Task: estimate the PBEsol result for HfZrO4 [Pc] (remark: doubtful: it includes the strain energy of another functional's geometry).
Answer: formation energy -3.6 eV per atom